First-principles data

In1 Pd7 (Fm-3m, no. 225)
functional: revTPSS
cell volume per atom: 15.1 Å3/atom